Within DFT-HSE06, manganese monotelluride (MnTe) [Fm-3m] (remark: not the ground state) is found to have a magnetic moment of 2.48 μB/atom.
Within DFT-HSE06, AISe (AgInSe2) [R-3m] (remark: doubtful) is found to have a calculated band gap of 0.26 eV. Experiment gives AgInSe2 (chalcopyrite, I-42d) a band gap of 1.24 eV (direct).